DFT results

Task: estimate the r²SCAN+rVV10 result for RbYZnTe3 (R3m, rhombohedral).
Answer: volumetric mass density 5.08 g/cm3, formation energy ΔEcp relative to the most competing phases 42 meV atom⁻¹ and cohesive energy of the solid 3.64 eV atom⁻¹